trigonal Cd$_{2}$SSe in P3m1, #156 by PBE → theoretical widest gap near the Fermi level 0.683 eV, theoretical gap between filled and empty levels 0.683 eV
SrC2N2S2 in C2/c by PBE0 → theoretical band gap 5.65 eV
orthorhombic distrontium cuprate(001) surface in Immm, #71, 6.3 Å film by PBE → surface energy 0.59 J/m²
3C-SiC in F-43m, (110) surface, 7.7 Å film, hydrogen-capped by LDA → ionization energy 5.28 eV
trigonal LaY$_{2}$LuO$_{6}$ in P3m1, #156, neutral vacancy on the oxygen sublattice (next to 3 La, 6 O and 3 Y), 30-atom cell, from the pure elements by PBE (remark: doubtful: it includes the strain energy of another functional's geometry) → formation energy 6.42 eV
orthorhombic tin monosulfide(110) surface in Pnma, #62, 5.6 Å film by HSE06@PBE → electron affinity 4.14 eV; vs expt.: SnS (Pnma): electron affinity = 3.65 eV (single crystal, 300 K, XPS and IPES)
monoclinic Ga$_{4}$AlPAs$_{4}$(010) surface in Cm, #8, 7.9 Å film by LDA → electron affinity 4.23 eV
monoclinic Ru$_{5}$Rh(100) surface in C2/m, #12, 19.6 Å film by PBEsol → density of states within about 0.2 eV of the Fermi level 1.160 states/eV per atom
PtAs2, (001) film, about 11 Å thick by PBE → work function 4.63 eV
VNiSi in F-43m, neutral Si vacancy, 24-atom cell, from the pure elements by MACE-MPA-0 (machine-learned potential) → formation energy 3.48 eV
monoclinic Ca$_{2}$Mn$_{3}$O$_{8}$ in C2/m, #12, antimony atom occupying a manganese lattice site (site 2 of 2), 1 in 6 by PW91+U → net spin moment of the cell 16 μB, largest spin moment on one atom 3.482 μB
trigonal Au$_{5}$CoSn$_{6}$ in P$\bar{3}$m1, #164 by PBEsol → density of states within about 0.4 eV of the Fermi level 0.438 states/eV per atom